Calculated properties

With HSE06 ΔSCF on r²SCAN+rVV10 geometries, we obtain for a surface O atom (bonded to H and Zn, and to Sn of the adsorbate; donating an H bond to O; 0.6 Å above the adsorbate-free surface's top heavy atom) beside the adsorbed product of the step O-H* + SnBr4 → O-SnBr3* + HBr on hydroxylated (0001) slab of wurtzite ZnO (bridging OH: 5.6 nm⁻²) (at a coverage of 0.92/nm²) (remark: its lab check passed, but had no case like this; the slab has an unscreened polarization field; the slab's own field lowers the top's lines by roughly 0.2 eV against the substrate's; the product may have lower forms) a core-level O 1s binding energy (from the vacuum level of the adsorbate-free surface, calibrated to one measured line) of 534.56 eV and a core-level O 1s binding-energy shift (relative to the substrate's own line) of 1.45 eV.
Calculations on Si2H6 adsorbed on Si-terminated tetragonal MoSi2(112) precovered with 8.1 Cl per nm² (1.24 nm² cell) with rev-vdW-DF2 (remark: the surface itself rearranges; the layer has a lower arrangement that the search missed; may include a further rebuilding of the surface) yield a net Bader charge on the adsorbate of 0.03 e, a work function change on adsorption of -0.06 eV and a highest harmonic wavenumber of the adsorbate of 2163 cm-1.
Calculations on the intermediate in the aqueous cleavage of the Si-O bond of SiF-O at a corner of the prism Si6O9, on the edge between its two triangles, whose other corners bear H (a cluster model of SiO2) by OH⁻ (3 further explicit waters, etchant at 1 mol/L, associative path; at this point: adduct) with ωB97M-V/SMD//B3LYP-D4 yield a Si-O Wiberg bond order (bond to the leaving group) of 0.63, an intrinsic atomic orbital charge on the central Si of 1.90 e and an intrinsic atomic orbital charge on the leaving O of -1.01 e.
With HISS, we obtain for a Ga vacancy near the interface of SiO$_2$ on polar GaN (GaN side of interface 1, the Ga-face (0001) of GaN facing SiO$_2$, 5.9 Å in, 4 N neighbours) (remark: one site in one model; a metastable level in HSE06; the defect moves or rebonds away from this site; not converged with the cell's size; an unsure charge correction; the same calculation in HSE06 missed its lab check) a transition level above valence band of GaN (+3/0) of 1.06 eV.
Calculations on CH$_3$CHOH adsorbed at Ru(0001) with 1.9 nm⁻² of pre-adsorbed chd (1.59 nm² cell, chd: 1,3-cyclohexadiene) with rev-vdW-DF2 (remark: this method missed its lab check on clean surfaces) yield a formation energy (against CH4(g), H2O(g) and H2(g)) of 1.37 eV.
Calculations on the gas-phase ligand exchange RuOF4 + TiCl4 → RuOClF3 + TiCl3F with transition-state theory with Eckart tunneling on PW6B95-D3(BJ)//ωB97X-D3(BJ) (remark: not checked against measurements) yield a log10 of the rate constant in cm³ molecule⁻¹ s⁻¹ (100 °C, high-pressure limit) of -15.9, a log10 of the rate constant in cm³ molecule⁻¹ s⁻¹ (200 °C, high-pressure limit) of -15.6, a log10 of the rate constant in cm³ molecule⁻¹ s⁻¹ (300 °C, high-pressure limit) of -15.4 and a log10 of the rate constant in cm³ molecule⁻¹ s⁻¹ (400 °C, high-pressure limit) of -15.2.
Calculations on one adsorbed molybdenum atom at a step with a triangular microfacet (B type) on the (0001) surface of cobalt with transition-state theory on RPBE (remark: the same calculation in r2SCAN+rVV10 missed its lab check on barriers; the search for paths was incomplete; a saddle lies slightly off the traced path) yield a rate per path of hopping on the terrace (25 °C) of 6.8e+07 s⁻¹, a rate per path of hopping on the terrace (100 °C) of 5.9e+08 s⁻¹, a rate per path of hopping on the terrace (250 °C) of 6.9e+09 s⁻¹ and a rate per path of hopping on the terrace (400 °C) of 2.7e+10 s⁻¹.
With LAK on r²SCAN geometries, we obtain for an O atom (bonded to 3 In and 1 Zn; 3.89 Å from the defect) at interstitial H (charge -1; as H on metal; nearest metals Zn at 1.7 Å, In at 1.8 Å, In at 2.8 Å, In at 2.8 Å and Ga at 3.4 Å) in amorphous indium gallium zinc oxide with an atomic ratio of In:Ga:Zn = 3:1:2 (remark: such values missed their lab check; a learned potential made the glass; usually not the lowest form at this charge) a quadrupole coupling C_Q of ¹⁷O of -2.06 MHz.
With r²SCAN+rVV10, we obtain for the reaction I* + H* → HI(g) (recombinative desorption) at an adatom and the nearest rest atom (Ge-I and Sn-H) on otherwise clean Ge(111)-2×2 with adatoms (1.66 nm² cell) (remark: this method missed its lab check on barriers; the saddle may be that of another motion) an activation barrier of 1.03 eV, a reverse barrier (from the adsorbed products) of 0.05 eV and an overall barrier (largest rise from any state to a later one, desorption included) of 1.33 eV.
Calculations on the ($\mathrm{V_{O}}$ + $\mathrm{Al_{Zr}}$) complex in monoclinic ZrO$_2$ (P2$_1$/c, #14) (charge +2, spin 1/2, on the O site with 3 Zr at a mean 2.09 Å, about C1 symmetry, nucleus: O with 1 Al at 1.86 Å and 1 Zr at 2.15 Å, with the most spin) with r²SCAN on HSE06 geometries yield a quadrupole coupling eQVzz/h of ¹⁷O of -11.4 MHz and a net spin on the atom (in its Voronoi cell) of 0.755 electrons.
Calculations on the ($\mathrm{Si_{La}}$ + $\mathrm{N_{O}}$) complex in hexagonal La$_2$O$_3$ (charge +1, spin 1/2, on the O site with 6 La at a mean 2.73 Å, about Cs symmetry, nucleus: La with 6 O at 2.35 to 2.88 Å and 1 N at 2.75 Å, 2.75 Å from the atom with the most spin, mean of 2 alike) with DD-PBE0 on HSE06 geometries (remark: this charge is never the stable one; the isotropic part lacks core polarization) yield an isotropic ¹³⁹La hyperfine coupling a of -15.2 MHz and an axial ¹³⁹La hyperfine coupling b (A∥ = a + 2b) of -1.54 MHz.
With LAK on r²SCAN geometries, we obtain for an In atom (bonded to 5 O; to 6 O without the defect; 3.37 Å from the defect) at an O vacancy with one H 3.9 Å away (charge -1; as H on metal; the missing O was bonded to 2 In and 1 Ga; the metals nearest to the vacant site are In at 1.6 Å, In at 2.0 Å, In at 2.9 Å, In at 3.5 Å and Ga at 3.5 Å) in reduced-density amorphous InGaZnO$_4$ (ρ = 5.24 g cm⁻³) (remark: such values missed their lab check, which had only other elements; a learned potential made the glass; metals trap two of the electrons, and in HSE06 such forms are almost never as stable as charge +1) a quadrupole coupling C_Q of ¹¹⁵In of 278 MHz.